Computed values

Compound & Space group & Theory & Result \\
\hline
orthorhombic Hf$_{4}$Ni$_{4}$BiSb$_{3}$ & Fmm2, no. 42 & r2SCAN+D3(BJ) & mean shortest distance from Sb to any other atom 2.585 Å \\
monoclinic Sr$_{2}$SnSbP & Cm, no. 8 & HSE06 & mean shortest distance from Sb to any other atom 2.888 Å; mean shortest distance from P to any other atom 2.599 Å \\